DFT results

| compound | symmetry | case | functional | remark | result | lab value |
|---|---|---|---|---|---|---|
| GaB₂N₂Sb | Cm, #8 | at 4 GPa | optB88-vdW | - | N(E) within ~0.2 eV of E_F 0.322 states/eV per atom | - |
| Hf₂CN | R3̄m, #166 | - | DFT (PBEsol) | - | N(E) within ~0.2 eV of E_F 0.220 states/eV per atom; average Fermi velocity 9.236 10⁵ m/s | - |
| rock-salt YAs | Fm-3m | -1.5% uniaxial strain along [001] | DFT (PBE) | - | N(E) within ~0.2 eV of E_F 0.111 states/eV per atom; strain energy 3.206 meV per atom; applied uniaxial stress (σ > 0 for tension) -2.825 GPa | - |
| NiCoSi₄ | P4/mmm, #123 | - | revPBE | - | N(E) within ~0.2 eV of E_F 0.184 states/eV per atom | - |
| NbSnSr₂O₆ | Pmm2, #25 | - | PW91 | - | N(E) within ~0.2 eV of E_F 0.142 states/eV per atom | - |
| Al₄CoRh | P4/mmm, #123 | - | DFT (PBE) | - | N(E) within ~0.2 eV of E_F 0.435 states/eV per atom | - |
| Zn₂Ni₃Pd₃N₂ | P4mm, #99 | - | DFT (PBE) | - | N(E) within ~0.2 eV of E_F 0.608 states/eV per atom | - |
| Cr₂Te₃ | R3̄, #148 | - | AM05 | - | N(E) within ~0.2 eV of E_F 0.351 states/eV per atom; spin polarization near E_F 42.88 %; highest spin moment of any atom 2.796 μB | Cr2Te3 (P-31c): ordered moment = 2.1 μB (for Cr, neutron diffraction) |
| CsCl-type AgF | - | +2% biaxial strain in the (001) plane | DFT (PBE) | doubtful | N(E) within ~0.2 eV of E_F 0.111 states/eV per atom | - |
| CoRu | Pm3̄m, #221 | - | PW91 | - | N(E) within ~0.2 eV of E_F 1.628 states/eV per atom; average Fermi velocity 3.295 10⁵ m/s; spin polarization near E_F -50.29 %; highest spin moment of any atom 1.330 μB | - |
| Co₂OTe | P2₁/m, #11 | - | PBE+U | - | N(E) within ~0.2 eV of E_F 0.386 states/eV per atom; highest spin moment of any atom 2.280 μB | - |
| Hg₂O | Pn3̄m, #224 | - | r2SCAN meta-GGA | doubtful | N(E) within ~0.2 eV of E_F 0.248 states/eV per atom | - |
| SnNiAs₂ | R3m, #160 | +2% uniaxial strain along [11-20], other dimensions held | DFT (PBE) | - | N(E) within ~0.2 eV of E_F 0.653 states/eV per atom; average Fermi velocity 4.980 10⁵ m/s; strain energy 2.599 meV per atom; applied uniaxial stress (σ > 0 for tension) 1.731 GPa | - |
| Ni₂PbO₃ | Cmmm, #65 | - | WC | - | N(E) within ~0.2 eV of E_F 0.651 states/eV per atom; spin polarization near E_F -34.22 %; highest spin moment of any atom 0.270 μB | - |
| Zr₂Cu | C2/m, #12 | -2.4% biaxial strain in the (010) plane | r²SCAN+rVV10 | - | N(E) within ~0.2 eV of E_F 0.930 states/eV per atom | - |
| NiCo₂Ir | R3̄m, #166 | - | revPBE | not the ground state | N(E) within ~0.2 eV of E_F 1.365 states/eV per atom; average Fermi velocity 2.751 10⁵ m/s; spin polarization near E_F -50.31 %; highest spin moment of any atom 1.796 μB | - |